{"compound": "the reaction Al(C2H5)3* → Al(C2H5)2* + C2H5* on Al-terminated RuAl(100) precovered with 2.5 acac per nm²", "system": "1.61 nm² cell, acac: acetylacetonate", "method": "rev-vdW-DF2", "breaking Al-C bond distance at the TS [Å]": 3.98, "magnitude of the TS imaginary frequency with the slab atoms held fixed [cm^-1]": 168, "net adsorbate charge at the transition state from Bader analysis [e]": -0.44, "ZPE correction to the forward barrier [eV]": -0.03}